First-principles data

compound & symmetry & theory & cell volume per atom [Å^3/atom] \\
\hline
Sb(TeO$_3$)Cl & Pnma & r2SCAN+rVV10 & 18.1 \\